* indium aluminum nitride (InAlN₂) (I4̄2d, No. 122): PBE-1/2 difference between the minimum direct gap and the fundamental gap in PBE-1/2 0.00 eV